{"compound": "NbBSi2", "space_group": "R3m, #160", "system": "(0001) plane strained biaxially by -1.5%", "method": "PET-OMAD-S (machine-learned potential)", "energy relative to the unstrained cell [meV/atom]": 2.789, "mean in-plane stress, positive in tension [GPa]": -2.477}